First-principles data

r2SCAN+rVV10 run on ScCu2Bi2O4Se2 (I4/mmm) finished: interband ε2 (0.5 eV) = 15, interband ε2 (0.75 eV) = 9.8, interband ε2 (1 eV) = 0.69, interband ε2 (1.25 eV) = 0.44, interband ε2 (1.5 eV) = 0.74, interband ε2 (2 eV) = 1.1
r²SCAN run on Zn4AgLa2Ge3 (P-4m2) finished: interband ε2 (0.5 eV) = 42, interband ε2 (0.75 eV) = 29, interband ε2 (1 eV) = 35, interband ε2 (1.25 eV) = 27, interband ε2 (1.5 eV) = 26, interband ε2 (2 eV) = 24
r²SCAN run on Mg3Pd2In2 (R-3m) finished: interband ε2 (0.5 eV) = 40, interband ε2 (0.75 eV) = 24, interband ε2 (1 eV) = 22, interband ε2 (1.25 eV) = 24, interband ε2 (1.5 eV) = 16, interband ε2 (2 eV) = 20
r²SCAN run on Au4MgY5 (P4/mmm) finished: interband ε2 (3 eV) = 6.7, interband ε2 (5 eV) = 6.2
r²SCAN run on RhHfGe2 (Pbam) finished: interband ε2 (0.5 eV) = 70, interband ε2 (0.75 eV) = 39, interband ε2 (1 eV) = 35, interband ε2 (1.25 eV) = 28, interband ε2 (1.5 eV) = 21, interband ε2 (2 eV) = 19
r²SCAN run on SnAu6Ag (P-6m2) finished: interband ε2 (3 eV) = 7.6, interband ε2 (5 eV) = 4.9
r²SCAN run on Pt2RuY3 (Cmmm) finished: interband ε2 (3 eV) = 8.3, interband ε2 (5 eV) = 9.5
r²SCAN run on Al2AuRh (Amm2) finished: interband ε2 (3 eV) = 10, interband ε2 (5 eV) = 7.4
r²SCAN run on Ga2Mn2Mg (P4/mbm) finished: interband ε2 (0.5 eV) = 48, interband ε2 (0.75 eV) = 45, interband ε2 (1 eV) = 38, interband ε2 (1.25 eV) = 42, interband ε2 (1.5 eV) = 36, interband ε2 (2 eV) = 22
r2SCAN+rVV10 run on HfTe2 (P63mc) finished: interband ε2 (0.5 eV) = 0.02, interband ε2 (0.75 eV) = 0.15, interband ε2 (1 eV) = 6.6, interband ε2 (1.25 eV) = 12, interband ε2 (1.5 eV) = 28, interband ε2 (2 eV) = 11
r²SCAN run on Ga3Co2Sc (P6/mmm) finished: interband ε2 (0.5 eV) = 65, interband ε2 (0.75 eV) = 36, interband ε2 (1 eV) = 34, interband ε2 (1.25 eV) = 34, interband ε2 (1.5 eV) = 23, interband ε2 (2 eV) = 17
r2SCAN+rVV10 run on SnBa3O (Imma) finished: interband ε2 (0.5 eV) = 12, interband ε2 (0.75 eV) = 11, interband ε2 (1 eV) = 11, interband ε2 (1.25 eV) = 10, interband ε2 (1.5 eV) = 10, interband ε2 (2 eV) = 12